crystal & system & method & remark & product-state length of the newly formed H–O bond [angstrom] & product-state length of the newly formed Ru–H bond [angstrom] \\
\hline
a-SiO$_2$ (OH coverage 4.1 nm⁻²) after O-H(surf) + Ru(PhEt)(Et-chd)(g) → O-Ru(PhEt)(Et-chd·H)(surf) & reaction Ru(PhEt)(Et-chd·H)* + H2 → RuH(PhEt)(Et-chd·H)* + H* (with that H on an atom that held the fragment), supercell area of 1.45 nm² & r²SCAN+rVV10 & a product has no bond to the surface, and might desorb; one patch of a glass that a learned potential made; other bonds change too; the precursor's own reaction is doubtful; the slab has a lower form & 1.01 & 1.61 \\